Calculated properties

## Ag2AlBSe4 [I-4]
r2SCAN meta-GGA results
volume per atom: 22 Å³ per atom

## Bi17GdSSe18Te17 [P1]
r2SCAN+rVV10 results
volume per atom: 32 Å³ per atom

## MnSi2Ti [Pbam]
r2SCAN meta-GGA results
volume per atom: 13 Å³ per atom

## B2CdNaPd7Tl [Pmma]
r2SCAN meta-GGA results
volume per atom: 15 Å³ per atom